DFT results

Compound & Symmetry & Case & Theory & Remark & Result \\
\hline
CuPtF$_{6}$ & R$\bar{3}$ & +2% [0001] uniaxial strain & SevenNet-0 (machine-learned potential) & - & lowest zone-center optical phonon frequency (negative if imaginary) 94.45 cm-1 \\
Rb$_{2}$ZrClI$_{3}$Br$_{2}$ & Cm & uniaxially strained by +3% along [001], zero transverse strain & PBEsol & without LO-TO splitting & highest optical phonon frequency at Γ 295 cm-1 \\
CrSnO$_{4}$ & P2$_{1}$3 & - & PBEsol & - & bulk modulus B 30 GPa \\
AgAuAl$_{2}$Se$_{4}$ & I$\bar{4}$ & at the lattice parameters of AgAuGa$_{2}$Se$_{4}$ & SCAN+rVV10 & - & computed min. direct gap 0.931 eV \\
AuAs & Cmcm & - & PBEsol & - & bulk modulus B 90 GPa \\
VSi2 & Fddd & -1.5% biaxial strain in the (100) plane, other dimensions held & HSE06 & - & lowest zone-center optical phonon frequency (negative if imaginary) 217.4 cm-1 \\
SbRh$_{3}$ & Pm$\bar{3}$m & - & sX-LDA & - & computed electronic band gap 0.0 eV \\
LiSr$_{2}$NSe & P4/mmm & - & SevenNet-l3i5 (machine-learned potential) & - & bulk modulus B 46 GPa \\
GaSbSeTe2 & C2/m & - & optB88-vdW & doubtful: it includes the strain energy of another functional's geometry & E$_{form}$ -0.2 eV/atom \\
Zr$_{3}$CuPtNiAl$_{3}$ & P$\bar{6}$ & - & EAM (force field) & - & volume 17 Å^3/atom \\
Ba$_{2}$SrMg$_{2}$Sb$_{4}$ & C2/m & - & PBEsol & - & lowest zone-center optical phonon frequency (negative if imaginary) 61.63 cm-1 \\
LaHCl$_{2}$ & R3m & - & PET-MAD-S 1.6+D3(BJ) (machine-learned potential) & - & bulk modulus B 24 GPa \\